tetragonal barium lanthanum zinc oxide BaLa2ZnO5 (No. 140), (112) slab; band alignment (HSE06, as a correction to r2SCAN) (remark: about 1.0 eV more on a face of like energy); conduction-band discontinuity ΔEC with respect to GaN (HSE06 hybrid functional) 2.36 eV
Zn3Mo2O9 (P21/m), (101) surface; band alignment (HSE06, as a correction to r2SCAN) (remark: about 1.2 eV less on a face of like energy); conduction-band discontinuity ΔEC with respect to GaN (HSE06 hybrid functional) -0.07 eV; minimum carrier injection barrier from GaN at the lowest-energy surface in HSE06 -0.07 eV
monoclinic bismuth scandate, (111) slab; band alignment (HSE06, as a correction to r2SCAN); conduction-band discontinuity ΔEC with respect to GaN (HSE06 hybrid functional) 1.17 eV; Ev(GaN) − Ev at the HSE06 level -0.37 eV; minimum carrier injection barrier from GaN at the lowest-energy surface in HSE06 -0.37 eV
orthorhombic calcium pyroantimonate (Ca2Sb2O7) (No. 74), (010) slab, against: GaN; band alignment (HSE06, as a correction to r2SCAN) (remark: a learned potential puts a cut that couldn't be used 0.31 J/m² lower); conduction-band discontinuity ΔEC with respect to GaN (HSE06 hybrid functional) 1.05 eV; Ev(GaN) − Ev at the HSE06 level -0.40 eV; minimum band offset relative to GaN (HSE06) -0.40 eV
alpha-lanthanum metaborate, (10-1) slab; band alignment (HSE06, as a correction to r2SCAN); conduction-band discontinuity ΔEC with respect to GaN (HSE06 hybrid functional) 2.80 eV; Ev(GaN) − Ev at the HSE06 level 1.34 eV; minimum carrier injection barrier from GaN at the lowest-energy surface in HSE06 1.34 eV
Ca2V2O7 (P-1), (001) surface; band alignment (HSE06, as a correction to r2SCAN) (remark: about 0.3 eV less on a face of like energy); conduction-band discontinuity ΔEC with respect to GaN (HSE06 hybrid functional) -0.03 eV; minimum carrier injection barrier from GaN at the lowest-energy surface in HSE06 -0.03 eV
orthorhombic magnesium indium oxide (MgIn2O4) (No. 74), (110) slab; band alignment (HSE06, as a correction to r2SCAN); conduction-band discontinuity ΔEC with respect to GaN (HSE06 hybrid functional) -0.71 eV; Ev(GaN) − Ev at the HSE06 level 0.48 eV; minimum carrier injection barrier from GaN at the lowest-energy surface in HSE06 -0.71 eV
monoclinic Sr2ScSbO6 (No. 14), (001) slab; band alignment (HSE06, as a correction to r2SCAN) (remark: from the mean of two faces 1.7 eV apart); conduction-band discontinuity ΔEC with respect to GaN (HSE06 hybrid functional) 3.02 eV; Ev(GaN) − Ev at the HSE06 level -0.44 eV; minimum carrier injection barrier from GaN at the lowest-energy surface in HSE06 -0.44 eV
delafossite AgScO2 (R-3m), (01-12) surface; band alignment (HSE06, as a correction to r2SCAN); conduction-band discontinuity ΔEC with respect to GaN (HSE06 hybrid functional) 0.58 eV; Ev(GaN) − Ev at the HSE06 level -0.24 eV; minimum carrier injection barrier from GaN at the lowest-energy surface in HSE06 -0.24 eV